Simulation summary

1. Mo thermal ALD on Mo(110) (precursor: Mo(C5H5)2H2, reactant: NH3), doses: 10 Pa for 2 s then 100 Pa for 10 s, with 5 s purges: a mean-field microkinetic model on r²SCAN+rVV10//rev-vdW-DF2 (worse than guessing on published processes) (remark: this model missed its lab check; the model has no sink for the precursor's carbon, so any that stays limits growth; no growth of Mo, with solid C favoured; that may be false, as this functional puts deposition too far uphill; not yet steady) net Mo growth per cycle (100 °C) 0.00 atoms/nm²